Simulation summary

Formula & System & Functional & Remark & Result \\
\hline
amorphous Si3N4 with surface densities of 4.3 NH2 and 4.3 NH per nm² & reaction [C6H5S]* + MoCl5 → Cl* + [C6H5S]MoCl4 at a full inhibitor layer of benzenethiol (bound by PhSH + NH2* → C6H5S* + NH3; 3.4 per nm²), 1.16 nm² periodic slab model & r²SCAN+rVV10 & not checked against measurements; from a constrained structure, not a true saddle; its edge-sharing tetrahedra may be unusually reactive; one patch of a glass that a learned potential made; the slab has a lower form & transition-state energy (relative to the separated reactants) 0.79 eV; activation barrier (from the adsorbed state) 1.38 eV \\
amorphous SiO2 structure of typical density obtained via bond-switching moves & reaction Si-O + H2O → Si-OH + H-O of one molecule with one Si-O bond, for one representative 1.61 Å Si–O bond, attacked Si coordinated by 4 O, leaving O by 2 Si, Si–O–Si angle 166° & rev-vdW-DF2 on r²SCAN+rVV10 geometries & barely checked against measurements; the glass is a bond-switching model; probably about 0.2 eV too low, to judge by coupled cluster on molecules; the highest of 2 saddles; the attacked bond doesn't fully break; a higher saddle may lie on the way & transition-state energy (relative to the free gas and the empty glass) 1.42 eV; activation barrier (from the molecule's lowest state beside the bond) 1.77 eV \\
clean (0001) surface of ruthenium & reaction [C6H13S]* + Ru(tmm)(CO)3 → [C6H13S]Ru(tmm)(CO)2* + CO (Ru(tmm)(CO)3 = tricarbonyl(trimethylenemethane)ruthenium) at a full inhibitor layer of hexanethiol (bound by HexSH → C6H13S* + ½ H2; 5.7 per nm²), 1.57 nm² periodic slab model & optB88-vdW//r²SCAN+rVV10 & not checked against measurements; a higher saddle may lie on the way; from a constrained structure, not a true saddle & transition-state energy (relative to the separated reactants) 2.62 eV; activation barrier (from the adsorbed state) 3.03 eV \\
clean (110) surface of tungsten & reaction MoOF4 → MoOF3* + F* at a full inhibitor layer of acetylacetone (enol) (bound by Hacac → C5H7O2* + ½ H2; 2.7 per nm²), 1.48 nm² periodic slab model & rev-vdW-DF2//r²SCAN+rVV10 & not checked against measurements; other bonds change too & transition-state energy (relative to the separated reactants) -0.75 eV; shift of the transition-state energy by the inhibitor (inhibited less uninhibited surface, each at its best site) 2.75 eV; reaction energy (from the separated reactants to the adsorbed products) -1.72 eV \\